First-principles data

Within r2SCAN meta-GGA, EuSnI4 (space group P2/m, #10) (remark: the magnetic order is undecided) is found to have a net spin moment of 1.2 μB/atom. Ga2TeSe2 (space group I41md, #109) was studied in r2SCAN meta-GGA, where its net spin moment equals 0.0 μB/atom. RhB (space group P-6m2) was studied in r2SCAN meta-GGA, where its net spin moment equals 0.0 μB/atom. Within r2SCAN meta-GGA, WSi (space group P4/nmm, #129) is found to have a net spin moment of 0.0 μB/atom. Within r²SCAN+U, SrCrO4 (space group I41/a, #88) is found to have a net spin moment of 0.0 μB/atom. Within r2SCAN meta-GGA, Cu5S4 (space group I-42m, #121) is found to have a net spin moment of 0.0 μB/atom. MgHgTe2 (space group Pmn21) was studied in r²SCAN+rVV10, where its net spin moment equals 0.0 μB/atom. Within r2SCAN meta-GGA, Ti4NbIn3 (space group I4/mmm) is found to have a net spin moment of 0.0 μB/atom. Within r²SCAN+U, YCoW2O8 (space group P2, #3) (remark: the magnetic order is undecided) is found to have a net spin moment of 0.0 μB/atom. Sc3GeN2 (space group P63/mmc, #194) was studied in r²SCAN+rVV10, where its net spin moment equals 0.0 μB/atom. Within r2SCAN meta-GGA, V3Co3Ga2 (space group Pn-3m, #224) is found to have a net spin moment of 0.3 μB/atom. Within HSE06 hybrid DFT, Sr2FePtO6 (space group R-3, #148) (remark: the magnetic order is undecided) is found to have a net spin moment of 0.1 μB/atom. Within r²SCAN+rVV10, BiSb2Te4 (space group R-3m, #166) is found to have a net spin moment of 0.0 μB/atom. Föppl-structure Li2O2 was studied in r2SCAN meta-GGA, where its net spin moment equals 0.0 μB/atom. Within optB86b-vdW, NbTe3 (space group Cmcm, #63) is found to have a net spin moment of 0.0 μB/atom. Within r²SCAN+rVV10, Ni(NH3)2C2O4 (space group C2/c, #15) is found to have a net spin moment of 0.0 μB/atom. scheelite-type NaYMo2O8 (space group I-4, #82) was studied in r2SCAN meta-GGA, where its net spin moment equals 0.0 μB/atom. Within r2SCAN meta-GGA, As2Te2Se (space group P21/c) is found to have a net spin moment of 0.0 μB/atom. Within r2SCAN meta-GGA, CaGe2 (space group P-3m1, #164) is found to have a net spin moment of 0.0 μB/atom. Within r²SCAN+rVV10, SiPN3 (space group Pmn21, #31) is found to have a net spin moment of 0.0 μB/atom. BeSnSb2 (space group I-42d, #122) was studied in HSEsol, where its net spin moment equals 0.0 μB/atom. Within r²SCAN+rVV10, NaSn4S8 (space group C2/m, #12) is found to have a net spin moment of 0.0 μB/atom. CaGdHg2 (space group Fm-3m, #225) was studied in r²SCAN+rVV10, where its net spin moment equals 0.0 μB/atom. Within r2SCAN meta-GGA, MnFe4Ga (space group P-3m1, #164) is found to have a net spin moment of 2.2 μB/atom. Cd2Sn2Sb3P (space group C2, #5) was studied in r²SCAN+rVV10, where its net spin moment equals 0.0 μB/atom. Bi6IO12 (space group R-3, #148) was studied in r2SCAN meta-GGA (remark: the magnetic order is undecided), where its net spin moment equals 0.1 μB/atom. Within r2SCAN meta-GGA, Ag4HfTe4 (space group Pbam) is found to have a net spin moment of 0.0 μB/atom. Within r2SCAN meta-GGA, Zr3GeO8 (space group I-42m) is found to have a net spin moment of 0.0 μB/atom. Cs3NaPb4 (space group Cmcm) was studied in r2SCAN meta-GGA, where its net spin moment equals 0.0 μB/atom. AlTiNbO6 (space group Pc) was studied in r2SCAN meta-GGA, where its net spin moment equals 0.0 μB/atom. NaPr2RuO6 (space group P21/c) was studied in r²SCAN+rVV10 (remark: 4f moments left out), where its net spin moment equals 0.0 μB/atom. Within r2SCAN meta-GGA, CaNi4As3 (space group Pnma, #62) is found to have a net spin moment of 0.0 μB/atom.